## clean monoclinic HfO₂(1̄11) surface, recoil ejection of Hf from the surface, initial kinetic energy 37.87 eV on the Hf atom 0.91 Å beneath the highest atom (Hf-O bonds to the surface: 6), velocity 50° from the outward normal at a random open azimuth, 1.31 nm² cell, 0 K, one trajectory
r2SCAN molecular dynamics results
PE gain (t = 12.81 fs): 4.43 eV
PE gain (t = 25.45 fs): 9.08 eV
PE gain (t = 39.56 fs): 12.35 eV
PE gain (t = 55.5 fs): 16.55 eV
PE gain (t = 73.73 fs): 18.13 eV
PE gain (t = 91.53 fs): 17.14 eV

## clean Si(100)-p(2×2) asymmetric-dimer surface after addition of 10.2 Cl/nm², one impact of a neutral 15 eV Ar atom, normal incidence, aimed at a point 0.1 Å from the middle of the widest gap between the top atoms, trajectory passing 0.29 Å from Cl 1.1 Å below the top and 0.60 Å from Si 3.0 Å below the top, slab at 0 K, depth measured down from the host's highest atom, negative above it
r2SCAN molecular dynamics results
remark: one trajectory, not a mean
PE gain (t = 1.3 fs): -0.01 eV
PE gain (t = 8.9 fs): 0.07 eV
PE gain (t = 16.7 fs): 1.06 eV
PE gain (t = 25.2 fs): 6.14 eV
PE gain (t = 29.7 fs): 8.17 eV
PE gain (t = 53.5 fs): 2.90 eV